With r2SCAN, we obtain for interstitial H in amorphous InGaZnO4 (168-atom sample no. 5) (remark: a learned potential made the glass; not checked against measurements) a mean relative energy of all O-site configurations vs. the lowest-energy structure found, charge +1 of 0.88 eV and a σ_E over all O sites, q = +1 of 0.40 eV. Calculations on an O vacancy in amorphous Ga2O3 (180-atom sample no. 8) with r2SCAN (remark: a learned potential made the glass; not checked against measurements) yield a site-averaged energy over all O sites above the lowest-energy form found, q = +2, locally relaxed of 1.68 eV and a spread (standard deviation) of the site energies over all O sites in charge state +2, each locally relaxed of 0.70 eV. With r2SCAN, we obtain for a-In2O3 with interstitial H (180-atom sample no. 1) (remark: a learned potential made the glass; not checked against measurements) a mean relative energy of all O-site configurations vs. the lowest-energy structure found, charge +1 of 0.88 eV and a σ_E over all O sites, q = +1 of 0.38 eV. With r2SCAN, we obtain for H_i defect in amorphous In-Ga-Zn oxide, cation ratio In:Ga:Zn = 1:4:1 (174-atom sample no. 3) (remark: a learned potential made the glass; not checked against measurements) a mean relative energy of all O-site configurations vs. the lowest-energy structure found, charge +1 of 0.77 eV and a σ_E over all O sites, q = +1 of 0.31 eV.